{"formula": "beta-Si3N4", "case": "B_Si-H_i associate, μ_tot(q = -1) = 1 μB, μ_tot(q = -2) = 0 μB, q = -1 in a metastable atomic configuration", "xc": "DD-r2SCAN", "remark": "it has rearranged away from the named sites; one charge is never the lowest (negative U); the pair isn't bound at some charges", "mass-weighted displacement ΔQ between charge states -1 and -2 [amu^½ Å]": 1.00, "ΔR_max between charge states -1 and -2 [Å]": 0.11}
{"formula": "monoclinic HfO2", "sg": "P21/c", "case": "Al on Hf's site, net spin 2 μB at charge +1 and 1 μB at charge 0", "xc": "r²SCAN", "remark": "the same atoms are lower as another defect; one charge would lose its carrier to a band", "mass-weighted displacement ΔQ between charge states +1 and 0 [amu^½ Å]": 2.24, "ΔR_max between charge states +1 and 0 [Å]": 0.12}
{"formula": "wurtzite GaN", "sg": "P63mc", "case": "interstitial Ru, net spin 1 μB at charge +1 and 0 μB at charge 0, in a metastable form at charge 0", "xc": "HISS", "remark": "one charge is never the lowest (negative U)", "mass-weighted displacement ΔQ between charge states +1 and 0 [amu^½ Å]": 6.51, "ΔR_max between charge states +1 and 0 [Å]": 0.45}
{"formula": "4H-SiC", "sg": "P63mc", "case": "Cr on Si's site, on the quasi-cubic site of Si, net spin 3 μB at charge -1 and 4 μB at charge -2", "xc": "HISS", "mass-weighted displacement ΔQ between charge states -1 and -2 [amu^½ Å]": 0.70, "ΔR_max between charge states -1 and -2 [Å]": 0.10}
{"formula": "Si", "case": "Mg_i center, total magnetic moment 0 μB for q = +2 and 1 μB for q = +1", "xc": "r²SCAN", "remark": "depends on the cell's size", "mass-weighted displacement ΔQ between charge states +2 and +1 [amu^½ Å]": 0.19, "ΔR_max between charge states +2 and +1 [Å]": 0.01}
{"formula": "α-quartz SiO2", "case": "Ir_Si center, total magnetic moment 2 μB for q = -1 and 1 μB for q = -2", "xc": "DD-r2SCAN", "mass-weighted displacement ΔQ between charge states -1 and -2 [amu^½ Å]": 3.22, "ΔR_max between charge states -1 and -2 [Å]": 0.38}